alpha-quartz SiO2 [P3121], Ga substituting for Si, 1 in 9; PBEsol+D3(BJ) (remark: doubtful); net spin magnetization integrated over the cell 0.090 μ_B; maximum local spin moment 0.086 μ_B
MgZn$_{3}$O$_{4}$ [I-42m], Fe$_{\mathrm{Zn}}$ defect (site 2 of 2), 1 in 12; DFT (PBE) (remark: doubtful: the moment doesn't fit the electron count, so bands are partly filled on this k-mesh); net spin magnetization integrated over the cell 4.224 μ_B; maximum local spin moment 3.584 μ_B
SnSi$_{6}$C$_{7}$ [R3m], Ga$_{\mathrm{Si}}$ defect (site 4 of 6), 5.56% Ga; DFT (PBEsol) (remark: doubtful); net spin magnetization integrated over the cell 0.242 μ_B; maximum local spin moment 0.029 μ_B
BaZrO3 [I4/mcm], neutral Zr vacancy, 30-atom cell; DFT (PBE); net spin magnetization integrated over the cell 3.929 μ_B; maximum local spin moment 0.482 μ_B
CdZnSn$_{2}$O$_{6}$ [R3], Cu$_{\mathrm{Cd}}$ defect, 1 in 4; DFT-LDA; net spin magnetization integrated over the cell 1 μ_B; maximum local spin moment 0.604 μ_B
Ta$_{2}$O$_{5}$ (tantalum pentoxide) [Cmmm], N$_{\mathrm{O}}$ defect (site 1 of 3), 5% N; WC; net spin magnetization integrated over the cell 1 μ_B; maximum local spin moment 0.562 μ_B
NaCuSe [Cmme], Ni$_{\mathrm{Cu}}$ defect, under +0.8% of biaxial strain in the (110) plane, 1 in 8; AM05; net spin magnetization integrated over the cell 1.074 μ_B; maximum local spin moment 0.693 μ_B
rock-salt BaTe [Fm-3m], neutral Ba vacancy, 32-atom cell; DFT (PBE) (remark: doubtful); net spin magnetization integrated over the cell 0.249 μ_B; maximum local spin moment 0.016 μ_B
HfO$_{2}$ (hafnium oxide) [Pca2$_{1}$], V$_{\mathrm{Hf}}^{0}$ defect, 24-atom cell; DFT (PBEsol); net spin magnetization integrated over the cell 4.001 μ_B; maximum local spin moment 0.706 μ_B
WMoTe$_{4}$ [P-6m2], In$_{\mathrm{Mo}}$ defect, 1 in 4; rev-vdW-DF2 (remark: doubtful); net spin magnetization integrated over the cell 0.330 μ_B; maximum local spin moment 0.119 μ_B
w-boron nitride [P6$_{3}$mc], B$_{\mathrm{i}}^{0}$ defect, 48-atom cell; r2SCAN meta-GGA; net spin magnetization integrated over the cell 1 μ_B
W2S3Se [C2/m], Bi substituting for W (next to 4 S and 2 Se), 1 in 8; r²SCAN+rVV10 (remark: doubtful); net spin magnetization integrated over the cell 0.001 μ_B; maximum local spin moment 0.000 μ_B